Simulation summary

Crystal	Space group	Theory	Remark	Effective mass of electrons [m_0]
AgInC4N4	P-43m, #215	PBEsol	doubtful	2.50